Computed values

D019 Fe$_3$Ge; PBEsol+DMFT; largest screened d-shell local moment in the paramagnetic phase 1.325 μB; maximum instantaneous local moment of a d shell 2.112 μB; quasiparticle mass enhancement factor m*/m$_b$ 3.321
Cu2TiTe3 (P21/m); PBEsol+DMFT; largest screened d-shell local moment in the paramagnetic phase 0.147 μB; maximum instantaneous local moment of a d shell 1.599 μB; quasiparticle mass enhancement factor m*/m$_b$ 1.150
monoclinic Ni$_4$In$_2$SnSb (Pm); PBEsol+DMFT; largest screened d-shell local moment in the paramagnetic phase 0.048 μB; maximum instantaneous local moment of a d shell 0.958 μB; quasiparticle mass enhancement factor m*/m$_b$ 1.228
tetragonal Hf$_2$Ni$_2$AlAs (I-42d), uniaxially strained by -1% along [001]; PBEsol+DMFT; largest screened d-shell local moment in the paramagnetic phase 0.024 μB; maximum instantaneous local moment of a d shell 1.012 μB
orthorhombic Sc$_2$MnCuSi$_4$ (Amm2); PBEsol+DMFT; largest screened d-shell local moment in the paramagnetic phase 0.443 μB; maximum instantaneous local moment of a d shell 1.923 μB; quasiparticle mass enhancement factor m*/m$_b$ 1.248
tetragonal TiAg (P4/mmm); PBEsol+DMFT; largest screened d-shell local moment in the paramagnetic phase 0.412 μB; maximum instantaneous local moment of a d shell 1.731 μB; quasiparticle mass enhancement factor m*/m$_b$ 1.360
cubic TaRu$_3$ (Pm-3m), lattice fixed to that of VRu$_3$; PBEsol+DMFT; largest screened d-shell local moment in the paramagnetic phase 0.122 μB; maximum instantaneous local moment of a d shell 1.527 μB; quasiparticle mass enhancement factor m*/m$_b$ 1.167
tetragonal La$_2$CrCu$_3$P$_4$ (P-4m2); PBEsol+DMFT; largest screened d-shell local moment in the paramagnetic phase 4.004 μB; maximum instantaneous local moment of a d shell 4.137 μB